First-principles data

TiTa (P4/nmm, No. 129) by r2SCAN → volume 18 Å³ per atom
Hf2Zr3Se4Te6 (Cm, No. 8) by rVV10 → volume 29 Å³ per atom
FeCu3Sb4Te4 (Pm, No. 6) by PET-OMat-S (machine-learned potential) (remark: not the ground state) → volume 29 Å³ per atom
HfZrSn2S8 (P2/m, No. 10) by BEEF-vdW → volume 25 Å³ per atom